compound, case, method, remark, result
adsorbed layer of Ni atoms on Al-terminated Ni2Al3(10-11), 1.21 nm² cell, r2SCAN+rVV10//rev-vdW-DF2, not checked against measurements; may include the slab's own magnetism, "mean formation energy per adsorbate (0.8 per nm², against Ni(s)) 0.14 eV; mean formation energy per adsorbate (10.8 per nm², against Ni(s)) -0.02 eV; mean formation energy per adsorbate (12.4 per nm², against Ni(s)) -0.02 eV; mean formation energy per adsorbate (20.7 per nm², against Ni(s)) 0.08 eV"
Al/Ru-terminated RuAl(110) with an adlayer of N atoms, 1.01 nm² cell, RPBE//rev-vdW-DF2, not checked against measurements, "mean formation energy per adsorbate (1.0 per nm², against N2(g)) -0.46 eV; mean formation energy per adsorbate (3.9 per nm², against N2(g)) -0.38 eV; mean formation energy per adsorbate (5.9 per nm², against N2(g)) -0.12 eV; mean formation energy per adsorbate (7.9 per nm², against N2(g)) 0.03 eV"
SiCl adsorbed on Rh(100), 1.16 nm² cell, r2SCAN+rVV10//rev-vdW-DF2, -, "mean formation energy per adsorbate (0.9 per nm², against SiH4(g), HCl(g) and H2(g)) -3.85 eV; mean formation energy per adsorbate (6.9 per nm², against SiH4(g), HCl(g) and H2(g)) -4.00 eV; mean formation energy per adsorbate (7.7 per nm², against SiH4(g), HCl(g) and H2(g)) -3.84 eV; mean formation energy per adsorbate (8.6 per nm², against SiH4(g), HCl(g) and H2(g)) -3.70 eV; mean formation energy per adsorbate (10.3 per nm², against SiH4(g), HCl(g) and H2(g)) -3.40 eV"